DFT results

triclinic Li4P2O7 (space group P-1)
functional: r2SCAN meta-GGA
calculated least direct gap: 6.52 eV